With GFN1-xTB (tight binding), we obtain for MoZrS4 (space group P-6m2) ((0001)-plane biaxial strain: -0.8%) (remark: doubtful: it relaxed to a cell whose proportions differ from the given one's by over 8%) a strain energy of 1.370 meV/atom and a direction-averaged in-plane stress σ_ip (positive for tension) of -1.454 GPa. Calculations on CV2 (space group P-3m1) with DFT (PBEsol) yield a lowest zone-centre optic mode frequency (negative when imaginary) of 224.5 cm-1.